Simulation summary

Calculations on zinc-blende SnGe (+1.5% biaxial strain in the (001) plane) with PBEsol yield an average DOS within approximately ±0.2 eV of the Fermi level of 0.059 states/eV per atom, a strain energy E_s of 3.288 meV atom⁻¹ and an average in-plane normal stress (+ tensile, − compressive) of 1.163 GPa.
Calculations on PtPdNi2Si2 (No. 99) with LAK yield an average DOS within approximately ±0.2 eV of the Fermi level of 0.164 states/eV per atom.
With r²SCAN, we obtain for VPd3Se4 (No. 215) an average DOS within approximately ±0.2 eV of the Fermi level of 1.042 states/eV per atom, an elastic stiffness c11 of 51.91 GPa, an elastic stiffness c12 of 25.68 GPa and an elastic stiffness c44 of -7.12 GPa.
Calculations on Ru2CoAl4 (No. 166) (+2% uniaxial strain along [11-20], other dimensions held) with PBEsol yield an average DOS within approximately ±0.2 eV of the Fermi level of 0.523 states/eV per atom, a strain energy E_s of 4.702 meV atom⁻¹ and a uniaxial stress (tension positive) of 5.246 GPa.
Calculations on Ta4W (I4/m) with r²SCAN+SOC yield an average DOS within approximately ±0.2 eV of the Fermi level of 1.025 states/eV per atom.
With HSE06, we obtain for ZrIr2Zn (No. 225) (on the lattice of ZrCu2Zn) an average DOS within approximately ±0.2 eV of the Fermi level of 0.050 states/eV per atom.
Calculations on Ti2RuRh (Fm-3m) with r²SCAN yield an average DOS within approximately ±0.2 eV of the Fermi level of 0.885 states/eV per atom, a mean Fermi speed of 3.341 10⁵ m/s, an orientationally averaged unscreened plasma frequency of 4.618 eV and a bulk resistivity × MFP, directional mean of 9.193 10⁻¹⁶ Ω m².
With r²SCAN, we obtain for SrAl (No. 63) an average DOS within approximately ±0.2 eV of the Fermi level of 0.800 states/eV per atom and a mean Fermi speed of 3.520 10⁵ m/s.
Calculations on IrPt7 (No. 225) with LDA yield an average DOS within approximately ±0.2 eV of the Fermi level of 1.731 states/eV per atom.
With HSE06, we obtain for TaIrRhNi (Pmmm) an average DOS within approximately ±0.2 eV of the Fermi level of 0.557 states/eV per atom and a mean Fermi speed of 3.812 10⁵ m/s.
With HSE06, we obtain for Ir2Al2Ge (P-3m1) an average DOS within approximately ±0.2 eV of the Fermi level of 0.304 states/eV per atom, a shear modulus (VRH average) of 84.86 GPa, a Young's modulus (Voigt–Reuss–Hill average) of 223.2 GPa, an elastic stiffness c11 of 309.2 GPa, an elastic stiffness c12 of 155.7 GPa and an elastic stiffness c13 of 139.2 GPa.
With r²SCAN, we obtain for Sr2Au2ZnSi5 (No. 38) (+1% uniaxial strain along [100]) an average DOS within approximately ±0.2 eV of the Fermi level of 0.346 states/eV per atom, a strain energy E_s of 0.364 meV atom⁻¹ and a uniaxial stress (tension positive) of 0.707 GPa.
Calculations on Ta2Os (No. 164) with r²SCAN-L yield an average DOS within approximately ±0.2 eV of the Fermi level of 0.380 states/eV per atom.
With PBEsol, we obtain for TiAu2 (No. 139) (+2.4% biaxial strain in the (100) plane, other dimensions held) an average DOS within approximately ±0.2 eV of the Fermi level of 0.621 states/eV per atom, a mean Fermi speed of 2.206 10⁵ m/s, a spin polarization near E_F of 35.71 %, a maximum atom-resolved spin moment of 0.301 μB, a strain energy E_s of 20.51 meV atom⁻¹ and an average in-plane normal stress (+ tensile, − compressive) of 7.812 GPa.
With LDA, we obtain for Cu5Ge (No. 65) (on the lattice of Cu5Si) an average DOS within approximately ±0.2 eV of the Fermi level of 0.298 states/eV per atom.
Calculations on Ti3Si (No. 139) with PBEsol yield an average DOS within approximately ±0.2 eV of the Fermi level of 0.938 states/eV per atom, a mean Fermi speed of 2.557 10⁵ m/s, an orientationally averaged unscreened plasma frequency of 3.673 eV, an intraband plasma frequency ω_p (E ∥ ab) of 3.886 eV, a bare c-axis plasma frequency ω_p,c of 3.205 eV and a bulk resistivity × MFP, directional mean of 12.16 10⁻¹⁶ Ω m².
Calculations on La6As3P (No. 8) (+1.5% uniaxial strain along [100]) with r²SCAN yield an average DOS within approximately ±0.2 eV of the Fermi level of 0.741 states/eV per atom.
Calculations on SrMgAg2Zn2 (No. 164) with HSE06 yield an average DOS within approximately ±0.2 eV of the Fermi level of 0.382 states/eV per atom.
With HISS, we obtain for Ca2N2H (No. 15) (remark: doubtful: the k-mesh, or the interpolation on it, may be too coarse) an average DOS within approximately ±0.2 eV of the Fermi level of 0.154 states/eV per atom.
Calculations on HfTiAu2 (No. 99) (at 2.5 GPa) with r²SCAN+SOC yield an average DOS within approximately ±0.2 eV of the Fermi level of 0.485 states/eV per atom and a mean Fermi speed of 4.518 10⁵ m/s.
With PBEsol, we obtain for PdSi2 (No. 225) an average DOS within approximately ±0.2 eV of the Fermi level of 0.316 states/eV per atom and a mean Fermi speed of 7.750 10⁵ m/s.
Calculations on Ag4SnSb (P4/mmm) (+1% biaxial strain in the (110) plane) with LDA yield an average DOS within approximately ±0.2 eV of the Fermi level of 0.323 states/eV per atom, a strain energy E_s of 1.959 meV atom⁻¹ and an average in-plane normal stress (+ tensile, − compressive) of 1.525 GPa.
With r²SCAN+D3(BJ)-ATM, we obtain for Hf2Cu3Ga (No. 166) an average DOS within approximately ±0.2 eV of the Fermi level of 0.713 states/eV per atom, a spin polarization near E_F of 32.07 % and a maximum atom-resolved spin moment of 0.656 μB.
Calculations on YZnGa (P63mc) with HSE12 yield an average DOS within approximately ±0.2 eV of the Fermi level of 0.097 states/eV per atom, a shear modulus (VRH average) of 66.59 GPa, a Young's modulus (Voigt–Reuss–Hill average) of 155.6 GPa, an elastic stiffness c11 of 169.8 GPa, an elastic stiffness c12 of 44.19 GPa and an elastic stiffness c13 of 38.32 GPa.